DFT results

[PBEsol] LaRh2Zn5 [Immm], (010) surface, 3.7 Å film: E_surf = 1.14 J m-2
[r2SCAN+rVV10] Co5Cu2(11-20) [No. 166], 4.9 Å film: WF = 4.56 eV
[N12] ScInAl, (11-20) film, about 14 Å thick, with Cd for the outermost Al: mean density of states in a window of roughly ±0.2 eV centred on EF = 0.636 states/eV per atom
[LC-ωPBE] In2Ta2CO7 [No. 2], close pair: calculated widest DOS gap near the Fermi level EF = 8.126 eV, calculated energy gap between occupied and unoccupied states = 8.126 eV
[vdW-DF-cx] ordered YAs0.5Sb0.5(11-20) [No. 194], 10.4 Å film: calculated bandgap energy = 0.00 eV
[HSE06] AlB2 (aluminum diboride) [No. 191], Ga_B defect, 1 in 48: mean density of states in a window of roughly ±0.4 eV centred on EF = 0.111 states/eV per atom
[r2SCAN+D3(BJ)] SnGeSSe3 [Cm], sheet, 2 layers: cleavage energy = 0.34 J m-2
[HSE06] cubic zirconium carbide, Rh_Zr defect, 1 in 16: substitution energy E_sub = 4.59 eV